Computed values

Formula	Symmetry	System	Functional	Remark	Result
V4Mo3Fe	P4/mmm	neutral Fe-on-Mo antisite (8-fold site), 32-atom cell	r2SCAN	doubtful	density of states within about 0.4 eV of the Fermi energy 0.695 states/eV per atom; spin polarization around the Fermi energy 13.85 %; total spin moment per cell 2.844 Bohr magnetons; maximum atom-resolved spin moment 2.495 Bohr magnetons
ScZr$_4$N$_4$	I4/m	In at the Sc position (InSc), substitution level 1/4	HSE03	-	density of states within about 0.4 eV of the Fermi energy 0.341 states/eV per atom
Ti$_2$PdCu$_2$	P4/nmm	neutral vacant Ti site (VTi) (10-fold site), supercell size: 40 atoms	r2SCAN+D3(BJ)	-	density of states within about 0.4 eV of the Fermi energy 0.551 states/eV per atom
BaCu$_2$P$_2$	P4/nmm	-	r2SCAN+SOC	-	density of states within about 0.4 eV of the Fermi energy 0.352 states/eV per atom